CdSiF₆ (space group R3̄), (101̄0) biaxial strain, ε = -2% by GGA-PBEsol → volume 12 Å³ per atom